Calculated properties

- VCl3, sheet, on the lattice of TiCl3: HSEsol maximum local spin moment 1.887 μB
- Ge3S2Se2Te2 (#156): rev-vdW-DF2 enthalpy of formation -0.1 eV/atom
- VRuFe2 (#123): PET-OMat-S (machine-learned potential) polycrystalline shear modulus in the Voigt-Reuss-Hill approximation 55.36 GPa, VRH Young's modulus 143.2 GPa, C11 173.9 GPa, C12 154.2 GPa, C13 82.64 GPa, C33 119.6 GPa
- Cs2NaNbOF5 (#107), under uniaxial strain of -1% in the [110] direction: r2SCAN meta-GGA average transverse strain 0.325 %